Computed values

Task: estimate the DFT-PBEsol result for Au on the Ni site (next to 4 Cu, 1 Sb and 3 Sn) in Ni₆Cu₃Sn₂Sb in P-3m1 (substitution level 1/24).
Answer: density of electronic states g(E) within roughly 0.4 eV on either side of the Fermi level 0.533 states/eV per atom

Task: estimate the DFT-HSE06 result for the (100) facet of SrAuP in I-4m2 (8.6 Å thin film).
Answer: E_vac − E_F 3.25 eV

Task: estimate the r²SCAN+D3(BJ) result for the (110) facet of TiMoSn in I4/mmm (6.7 Å thin film).
Answer: E_vac − E_F 4.47 eV

Task: estimate the HSE12s+SOC result for the (100) facet of CaPdPtGe₂ in I-4m2 (4.3 Å thin film).
Answer: theoretical E_g 0.00 eV

Task: estimate the DFT-PBEsol result for the (101) surface of Ti4NbGa3 in I4/mcm (4.5 Å film).
Answer: E_surf 1.99 J/m2

Task: estimate the HSE06+D3 result for a sheet of ZrSn2Se6 in P-31m (2 layers).
Answer: theoretical E_g 1.07 eV

Task: estimate the DFT-HSE06 result for the (100) facet of V₂MoB₄ in Immm (6.0 Å thin film) (remark: doubtful: it includes the strain energy of another functional's geometry).
Answer: E_surf 3.76 J/m2

Task: estimate the DFT-HSE06 result for the (10-11) surface of Ni in R-3m (10.5 Å film).
Answer: net magnetic moment μ 0.89 μ_B/atom

Q: What does TASK give for Sn substituting for Ga (site 2 of 8) in Ga8Se5S3 in P3m1 (1 in 24) (remark: doubtful)?
A: The M_tot per cell is 1 μ_B.

Q: What does DFT-PBEsol give for Ta on the Co site in Heusler MnCo₂Si in Fm-3m (substitution level 1/16)?
A: The energy of substitution is 1.54 eV.

Task: estimate the MS0 result for Ti on the La site in rhombohedral lanthanum aluminate (substitution level 1/8).
Answer: M_tot per cell 0.999 μ_B and largest single-site spin moment (m_max) 0.931 μ_B

Task: estimate the HISS result for Sc₄WRu₅ in P4/mmm.
Answer: density of electronic states g(E) within roughly 0.2 eV on either side of the Fermi level 0.318 states/eV per atom

Q: What does TM give for NbMoS₂Se₂ in Cm?
A: The theoretical E_g is 0.00 eV.

Task: estimate the DFT-PBEsol result for a neutral Zr-on-Hf antisite (site 2 of 2) in Hf₂ZrTiO₈ in Pm (cell size N_atoms = 24).
Answer: theoretical largest gap near E_F 2.282 eV and theoretical electronic gap between occupied and empty levels 2.282 eV

Q: What does r²SCAN+SOC give for TaNb2Mo3 in Amm2 (remark: doubtful: it includes the strain energy of another functional's geometry)?
A: The formation energy is -0.10 eV/atom.

Task: estimate the DFT-r2SCAN result for the (10-10) surface of AgCuNiSn in R-3m (3.8 Å film).
Answer: density of electronic states g(E) within roughly 0.2 eV on either side of the Fermi level 0.498 states/eV per atom

Q: What does DFT-PBEsol give for neutral Li in an interstitial position in KLaTi₂O₆ in P4/mmm (relative to the pure elements, supercell of 40 atoms)?
A: The ΔE_f is 0.61 eV.

Q: What does DFT-HSE06 give for P on the Se site (site 2 of 3) in Cd₇Se₆Te in I-4m2 (substitution level 1/12)?
A: The theoretical largest gap near E_F is 1.205 eV and the theoretical electronic gap between occupied and empty levels is 0.000 eV.

Task: estimate the DFT-HSE06 result for As substituting for Co in MnCo2Ge in Fm-3m (25% As).
Answer: density of electronic states g(E) within roughly 0.4 eV on either side of the Fermi level 0.284 states/eV per atom, spin polarization near E_F 12.69 %, M_tot per cell 12.04 μ_B and largest single-site spin moment (m_max) 4.075 μ_B

Q: What does r²SCAN+D3(BJ) give for Ca on the Sr site in SrBi₂O₄ in C2/m (substitution level 1/4)?
A: The theoretical largest gap near E_F is 3.095 eV and the theoretical electronic gap between occupied and empty levels is 3.095 eV.

Task: estimate the HISS result for Ti on the vanadium site (8-fold site) in V₃Ag₂ in I4/mmm (substitution level 1/15).
Answer: density of electronic states g(E) within roughly 0.4 eV on either side of the Fermi level 0.557 states/eV per atom

Task: estimate the DFT-HSE06 result for a neutral Mg vacancy in MgYPd5P2 in P4/mmm (36-atom cell, from the pure elements) (remark: doubtful: it includes the strain energy of another functional's geometry).
Answer: ΔE_f 3.18 eV

Q: What does DFT-r2SCAN give for Fe2Co3PtNi2 in Cmmm?
A: The formation energy is -0.13 eV/atom.

Task: estimate the PBEsol+DMFT result for Cd on the Al site in full-Heusler MnCo₂Al (substitution level 1/8).
Answer: largest paramagnetic-state d-shell local moment at long times 3.320 μ_B and max. d-shell μ_inst 3.526 μ_B